Simulation summary

According to HISS, VAgSrTe₃(001) surface (P2₁/m) (9.4 Å thick film) (remark: doubtful) has an EA of 4.5 eV.

According to DFT-r2SCAN, an indium-on-zinc substitution in a sheet of ZnSnS₂ (1 out of 8) has a calculated widest band gap in the vicinity of the Fermi level of 0.820 eV and a calculated HOMO-LUMO gap of 0.537 eV.